[r²SCAN] Eu6PbSnO2 (space group P4/mmm): formation energy = -1.72 eV per atom
[r²SCAN] Be3ReN4 (space group I-42m): volume = 8.9 Å³ per atom
[r²SCAN] MoGaGe (space group Fdd2): net magnetic moment = 0.00 μB per atom
[r²SCAN with independent particles and HSE06's gap, at 589 nm] BaLuF5 (space group P4/nbm), gap: HSE06, wavelength: 589, thickness: 500: refractive index at 589 nm, if that lies below the direct gap = 1.60, birefringence at 589 nm, if that lies below the direct gap = 0.018
[r²SCAN+rVV10] RbBaBi (space group P63/mmc): bulk modulus = 23 GPa
[HSEsol] RbSbS3 (space group P21): volume = 29.2 Å³ per atom
[r²SCAN] BaSn(BO3)2 (space group R-3c): formation energy = -2.61 eV per atom
[r²SCAN] LaGdN2 (space group R-3m): net magnetic moment = 1.75 μB per atom
[r²SCAN] Cs2CdIBr3 (space group Cc): net magnetic moment = 0.00 μB per atom
[r²SCAN+rVV10] Cd6RhCl3 (space group R-3c): formation energy = -0.34 eV per atom
[r²SCAN] Mn3CrPN5 (space group P21): volume = 11.2 Å³ per atom
[HSE06] Cs2CuAgC4 (space group I4/mmm): calculated least direct gap = 3.07 eV